| Compound | Space group | System | Method | Remark | Result | experimental value |
|---|---|---|---|---|---|---|
| lead hafnate (PbHfO3) | R3m | - | r2SCAN meta-GGA | - | lattice constant a 5.834 Å; lattice constant c 7.239 Å; density 10.13 g/cm³; mean distance to the nearest neighbour 2.111 Å | - |
| Hg5SSeTe3 | R3m | -2% uniaxial strain parallel to [0001] | r2SCAN meta-GGA | - | lattice constant a 4.536 Å; lattice constant c 54.08 Å; density 7.739 g/cm³; mean distance to the nearest neighbour 2.704 Å; shortest distance from S to its first shell of neighbours 2.550 Å; longest distance from S to its first shell of neighbours 2.690 Å | - |
| Al2Te2ClBr | Cm | - | HSE06+D3 | - | lattice constant a 15.36 Å; lattice constant b 4.064 Å; lattice constant c 6.520 Å; density 3.467 g/cm³; mean distance to the nearest neighbour 2.337 Å; β of the conventional cell 92.08 ° | - |
| AuNO2F6 | P2/m | under 2 GPa | r2SCAN+D3(BJ) | doubtful | lattice constant a 4.613 Å; lattice constant c 4.760 Å; mean distance to the nearest neighbour 1.667 Å; change in volume -7.480 % | - |
| Mg2CdZnSe4 | P-4m2 | +1% isotropic strain within the (110) plane | r2SCAN meta-GGA | - | lattice constant a 4.175 Å; lattice constant c 12.00 Å; density 4.306 g/cm³; mean distance to the nearest neighbour 2.551 Å; shortest distance from Cd to its first shell of neighbours 2.648 Å; longest distance from Cd to its first shell of neighbours 2.648 Å | - |
| Cu2GeO3 | Cc | - | r2SCAN meta-GGA | - | lattice constant a 5.480 Å; lattice constant b 10.65 Å; lattice constant c 5.365 Å; density 5.518 g/cm³; mean distance to the nearest neighbour 1.814 Å; β of the conventional cell 107.8 ° | - |
| GaAl2N3 | P3m1 | +1% biaxial strain in the (0001) plane | r2SCAN meta-GGA | - | lattice constant a 3.152 Å; lattice constant c 7.618 Å; density 4.198 g/cm³; mean distance to the nearest neighbour 1.902 Å; shortest distance from Ga to its first shell of neighbours 1.942 Å; longest distance from Ga to its first shell of neighbours 1.963 Å | - |
| MgPtCu4 | F-43m | - | r2SCAN meta-GGA | - | lattice constant a 6.795 Å; density 10.03 g/cm³; mean distance to the nearest neighbour 2.539 Å | - |
| Ni2PdS4 | Cmmm | under 6 GPa | r2SCAN meta-GGA | - | lattice constant a 6.516 Å; lattice constant b 9.360 Å; lattice constant c 3.378 Å; density 5.674 g/cm³; mean distance to the nearest neighbour 2.343 Å; shortest distance from S to its first shell of neighbours 2.340 Å | - |
| Cs2CaH2F2 | I4/mmm | under 4 GPa | r2SCAN meta-GGA | - | lattice constant a 4.398 Å; lattice constant c 14.49 Å; density 4.098 g/cm³; mean distance to the nearest neighbour 2.396 Å; shortest distance from Ca to its first shell of neighbours 2.199 Å; longest distance from Ca to its first shell of neighbours 2.227 Å | - |
| MoN | P63/mmc | +1% uniaxial strain along [0001] | r2SCAN meta-GGA | - | lattice constant a 2.839 Å; lattice constant c 11.51 Å; density 9.097 g/cm³; mean distance to the nearest neighbour 2.161 Å; shortest distance from Mo to its first shell of neighbours 2.140 Å; longest distance from Mo to its first shell of neighbours 2.221 Å | unstrained MoN (hexagonal): density = 9.2 g/cm³ (298 K) |
| Mg4SnSe2Te3 | R3m | -1% isotropic strain within the (0001) plane | r2SCAN meta-GGA | - | lattice constant a 4.087 Å; lattice constant c 51.63 Å; density 5.047 g/cm³; mean distance to the nearest neighbour 2.891 Å; shortest distance from Te to its first shell of neighbours 2.923 Å; longest distance from Te to its first shell of neighbours 3.132 Å | - |